* amorphous In-Zn oxide (In:Zn = 5:1), O atom (bonded to 3 In at 2.07 to 2.08 Å), defect-free, quenched sample 6: LAK on r2SCAN geometries (remark: such values missed their lab check; a learned potential made the glass) C_Q(¹⁷O) 5.22 MHz
* bare β-Mo2N(001), ordered monolayer of the amine C4H11N (R-NH2 → RNH2*, R = butyl), 3.69 molecules per nm², 2 per cell: rev-vdW-DF2 (remark: not checked against measurements; r2SCAN+rVV10's magnetism here may be an artefact; the uncoated surface has a lower, rebuilt form) monolayer formation energy per molecule from the uncoated substrate and the vapor (negative values favorable) -1.44 eV, grafting energy per unit area from the vapour onto the ungrafted surface (negative = favourable) -5.3 eV/nm²
* transition state of the gas-phase abstraction Zr(N(CH3)2)4 + CH3 → Zr(CH3NCH2)(N(CH3)2)3 + CH4, doublet path: ωB97X-D3(BJ) length of the breaking C–H bond 1.27 Å, Mayer bond order (MBO) of the C–H bond being broken 0.61, distance between the C and H atoms of the bond being made 1.47 Å, Mayer's bond order for the nascent carbon-hydrogen bond 0.43
* C [Fd-3m], Au on C's site, charge +1, spin 1, about C3v symmetry, nucleus: C with 4 C at 1.49 to 1.57 Å, 2.6 Å from the atom with the most spin, mean of 6 alike: PBEsol on HSE06 geometries ¹³C Fermi contact term a -3.11 MHz, dipolar ¹³C hyperfine coupling constant T (A∥ = a_iso + 2T) 0.95 MHz, integrated spin magnetization in the atom's Voronoi volume 0.019 electrons
* reaction Al(C2H5)(Cp)* → Al(C2H5)* + (Cp)* on Al/Ru-terminated RuAl(110): r2SCAN+rVV10//rev-vdW-DF2 (remark: the same calculation in rev-vdW-DF2 missed its lab check; an adsorbate's ring lies on the surface, and has nearly left its metal; the slab's lower magnetic state isn't used) activation energy from the adsorbed reactant 0.16 eV
* product complex of the gas-phase protolysis Al(CH3CH(CH3)O)(CH3)2 + CH3CH2OH → Al(CH3CH2O)(CH3)2 + CH3CH(CH3)OH, singlet: ωB97M-V//ωB97X-D3(BJ) (remark: not checked against measurements) ΔH(298 K) relative to separated reactants -89.4 kJ/mol
* Si on Al's site near the interface of Al2O3 on Si(001), 3.6 Å into the amorphous Al2O3 from interface 2, the lower (001) face of Si against Al2O3, at a site bonded to 4 O, Fermi level at the VBM of Si, against Si and fcc Al: HISS (remark: one site in one model; includes a wider rearrangement of the stack; a hybrid's energy for a metal is a doubtful reference; not checked against measurements) defect formation energy E_f for q = +1 -0.75 eV
* Pd2Si [P-62m], dissolved Bi, rich limits set by the pure elements or spontaneous vacancies, ignoring other compounds: optB86b-vdW on r2SCAN geometries (remark: the same calculation in r2SCAN missed its lab check; this route is in doubt) equilibrium activation energy Q for diffusion via Pd vacancies in the Pd-rich limit, measured from its lowest-energy site 5.11 eV, Si-rich equilibrium activation enthalpy of diffusion via V_Pd, with its most stable site as the zero of energy 1.40 eV
* amorphous gallium zinc oxide with an atomic Ga:Zn ratio of 2:1, O atom (neighbours Ga at 1.83 Å (which has 4 O), Ga at 1.87 Å (5 O), Zn at 1.98 Å (4 O)), defect-free, quenched sample 3: r2SCAN ΔSCF (remark: not checked against measurements; a learned potential made the glass) E_B(O 1s) − ⟨E_B(O 1s, defect-free film)⟩ 0.07 eV
* clean Ge(100)-p(2×2) (buckled dimers) + 3.1 HCl/nm², recoil ejection of Cl from the surface, kick along the outward normal to the Cl atom, which has 1 Cl-Ge bond to the surface and is outermost, 1.28 nm² cell at 0 K: r2SCAN molecular dynamics (remark: this method missed its lab check on differences between elements' cohesive energies) energy threshold for recoil-induced ejection (E_thr) 3.96 eV, threshold recoil energy as a multiple of the removal energy without relaxation 1.09
* beta-silicon nitride, Hf-vacancy pair (Hf(Si)–V(N)), on the N site with 3 Si neighbours at a mean 1.73 Å, net spin 0 μB at charge +3 and 1 μB at charge +2, in a metastable form at charge +2: DFT-r2SCAN (remark: one charge is never the lowest (negative U); one vibration describes it poorly; one charge would lose its carrier to a band; from an extrapolated curve; such barriers missed their lab check, and real ones can be far lower) Marcus barrier height for electron trapping at the defect with charge +3 2.15 eV, Marcus-theory energy barrier to hole capture, initial charge +2 0.51 eV
* amorphous SiO2 with 4.1 F per nm², etch step (*O)2SiF2 + CF3(g) → (*O)SiF2• + *OCF3 (CF3• breaking the Si-O back bond, from the O side), at a site with one Si that starts bonded to F at 1.56, F at 1.58, O at 1.60 and O at 1.61 Å, whose 1.61 Å bond breaks, 1.45 nm² cell: transition-state theory on HSE06-D3(BJ)//r2SCAN+rVV10 with a ωB97M-V cluster correction (remark: r2SCAN+rVV10 missed its lab check on barriers; a lower path may exist; one patch of a glass that a learned potential made; one site of one small amorphous model; semilocal DFT tends to lower or remove radicals' barriers; the surface is metastable, as it has a lower form) log10 of the elementary-step rate per free surface site in s⁻¹ from the gas at p = 1 Torr and T = 25 °C -41.5, log10 of the elementary-step rate per free surface site in s⁻¹ from the gas at p = 1 Torr and T = 250 °C -22.9, log10 of the elementary-step rate per free surface site in s⁻¹ from the gas at p = 1 Torr and T = 600 °C -12.8, log₁₀ of the surface reaction rate constant k (s⁻¹) from the adsorbed state at 25 °C -33.9, log₁₀ of the surface reaction rate constant k (s⁻¹) from the adsorbed state at 250 °C -14.2
* amorphous In-Zn oxide (In:Zn = 1:5), O atom (bonded to 4 Zn at 1.90 to 2.06 Å), defect-free, quenched sample 6: LAK on r2SCAN geometries (remark: such values missed their lab check; a learned potential made the glass) C_Q(¹⁷O) -2.58 MHz
* hydrogen-passivated Si₀.₅Ge₀.₅(100)-2×1 surface with a single H bonded to every dimer atom, etch step (*Si)GeH3 + *Ge-H → *Si + *Ge + GeH4(g) (GeH4 leaving, with a neighbour's H; once the site has reacted with 2 H2), at the Ge that starts bonded to H at 1.53, H at 1.53, H at 1.54 and Si at 2.40 Å, whose 2.40 Å bond breaks, 1.22 nm² cell: r2SCAN+rVV10 (remark: may include the relief of strain in an etched pit; one random arrangement of the alloy) ΔZPE of reaction to the separated products -0.07 eV
* monoclinic hafnia [P2₁/c], Al-In pair (Al(Hf)–In(Hf)), charge -1, spin 1/2, about C1 symmetry, nucleus: O with 1 Al at 1.87 Å and 1 Hf at 2.13 Å, with the most spin: DFT-HSE06 (remark: this charge is never the stable one) ¹⁷O principal hyperfine coupling constant (smallest in magnitude) 40.0 MHz, intermediate-magnitude principal value of the ¹⁷O hyperfine tensor 40.7 MHz, oxygen-17 hyperfine interaction tensor eigenvalue farthest from zero -242 MHz, core contribution to the ¹⁷O Fermi contact term 80.7 MHz
* GaN(0001), with OH on three in four of the top Ga atoms and H2O on the rest, etch step *Ga + *OH + HBr(g) → *Ga-Br + H2O(g) (HBr turning OH into H2O), 1.05 nm² cell: transition-state theory on HSE06-D3(BJ)//r2SCAN+rVV10 (remark: not checked against measurements; a higher saddle may lie on the way; other bonds change too; the polar slab has an unscreened field; the products lie above the transition state; the saddle covers only a later part of the step; the saddle may be that of another motion; the surface is metastable, as it has a lower form) log10 of the gas-surface reaction rate per open site in s⁻¹ at 1 Torr and 600 °C, gas phase as the initial state 4.4, log₁₀ k at 25 °C (k in s⁻¹, from the initial state) 7.2, log₁₀ k at 250 °C (k in s⁻¹, from the initial state) 9.3, log₁₀ k at 600 °C (k in s⁻¹, from the initial state) 10.5
* c-indium(III) oxide, Cr replacing In (Cr(In)), charge +2, spin 1/2, on the In site with 6 O at a mean 2.19 Å, about C2 symmetry, nucleus: Cr with 6 O at 1.73 to 2.24 Å, part of the defect and with the most spin: r2SCAN on HSE06 geometries (remark: not checked against measurements) C_Q(⁵³Cr) -10.3 MHz
* bilayer of a-SiO₂ on top of a-InGaZnO₄, added O atom (bonded to 1 O at 1.45 Å, 1 Ga at 1.87 Å and 1 Zn at 2.00 Å; 1.7 Å into the amorphous InGaZnO4 from the interface) at interstitial O (charge 0; 1.7 Å into the amorphous InGaZnO4 from the interface) in a stack: r2SCAN ΔSCF on HSE06 geometries (remark: atoms' shifts narrowly missed their lab check; one small model of the interface) ΔE_B(O 1s) referenced to the average line position inside the a-InGaZnO₄ layer without the defect 2.08 eV
* an extra Fe atom in amorphous Al2O3, charge +2, mean over cells: PBEsol on r2SCAN geometries (remark: not checked against measurements; a learned potential made the glass; the glass settles at the lowest site, which raises the barrier) E_m (10 Å, from lowest-energy site) 2.54 eV
* tetragonal SrTiO3 [I4/mcm], F on O's site next to Mg on Ti's site, charge 0, spin 1/2, on the O site with 4 Sr and 2 Ti at a mean 2.49 Å, about C1 symmetry, nucleus: O with 1 Ti at 2.02 Å, 1 Mg at 2.04 Å and 3 Sr at 2.72 to 2.83 Å, with the most spin: r2SCAN on HSE06 geometries (remark: this charge is never the stable one; some of the distortion may be the host's own; in a test radical the isotropic part was over 25% off the all-electron value) ¹⁷O isotropic hyperfine coupling constant -65.4 MHz, anisotropic ¹⁷O hyperfine coupling constant b (A∥ = a + 2b) -86.5 MHz
* reaction Ni(CH2CHCH2)(Cp)* → Ni(CH2CCH2)(Cp)* + H* on Ni-terminated δ-Ni2Si(100) (axes b < a < c) precovered with 5.7 CH3 per nm², 1.05 nm² cell: optB88-vdW//rev-vdW-DF2 (remark: the same calculation in rev-vdW-DF2 missed its lab check on clean surfaces' barriers; the layer rearranges into a higher form than its reference, and a lower one may exist; it binds differently on the clean surface) transition-state destabilisation relative to the clean surface, both energies referenced to the gas (positive = less stable) 1.44 eV
* pristine MgO (100) facet, C atom (bonded to N and 3 C; one of 2 alike) of intact adsorbed W(NtBu)2(NMe2)2, coverage 0.57 per nm²: PBEsol ΔSCF on r2SCAN+rVV10 geometries (remark: not checked against measurements) core-level C 1s binding-energy shift (relative to C bonded to N and 3 C in gaseous W(NtBu)2(NMe2)2) -0.29 eV
* amorphous indium zinc oxide with an atomic In:Zn ratio of 2:1, In atom (bonded to 6 O; 3.89 Å from the defect) at an O vacancy holding one H (charge -1; as H on metal; the missing O was bonded to 2 In and 2 Zn; nearest metals Zn at 1.8 Å, In at 1.8 Å, Zn at 2.3 Å, In at 2.3 Å and Zn at 3.3 Å): DFT-r2SCAN (remark: such values missed their lab check, which had only other elements; a learned potential made the glass; the structure isn't a minimum in HSE06; it may ionize in a larger cell; metals trap two of the electrons, and in HSE06 such forms are almost never as stable as charge +1) C_Q(¹¹⁵In) -157 MHz, electric field gradient asymmetry parameter 0.73
* splitting of Si(OSiH₃)(OH)₂-OH (model cluster for SiO₂) at its Si–O bond by aqueous HF with two etchant molecules taking part, 3 further explicit waters, etchant at 1 mol/L, its parts already together, associative path: ωB97M-V/SMD//B3LYP-D4 (remark: this method missed its lab check) E_el(reactant complex) − E_el(separated reactants) -41.1 kJ/mol, relative electronic energy of TS1 (Si–F formation and H transfer, separated reactants set to zero) -17.3 kJ/mol, electronic energy ΔE of the first intermediate (an adduct) with the separated reactants as zero -35.0 kJ/mol, relative electronic energy of TS2 (3 H transfers, separated reactants as zero) -25.4 kJ/mol, electronic energy of the second intermediate (adduct) relative to the isolated reactants -55.5 kJ/mol, IM3 adduct electronic energy (vs. free reactants) -54.0 kJ/mol